compound, theory, result
Pnma MoO3(100) on R-3m Bi2Te2Se(0001), r2SCAN+rVV10, work of separation 0.262 J/m²; shortest distance across 3.29 Å; interface dipole 1.71 eV
Ba0.5Sr0.5ZrO3/LaScO3 heterojunction grown on Ba0.5Sr0.5Zr0.5Sn0.5O3(001), a dielectric-dependent hybrid with spin–orbit coupling, hole barrier from the first layer into the second -0.457 eV; calculated first layer's gap 5.49 eV; calculated second layer's gap 6.06 eV
GaAs(110) [F-43m] with a FeSe2(101) [Pnnm] overlayer, r2SCAN+rVV10, work of separation 0.759 J/m²; shortest distance across 2.40 Å; interface dipole 0.0593 eV
PbS(100) [Fm-3m]/TlAsS2(001) [P2_1/c] junction, r2SCAN+rVV10 with HSE06 band edges, valence offset (film less substrate) 1.08 eV; conduction offset (film less substrate) -0.636 eV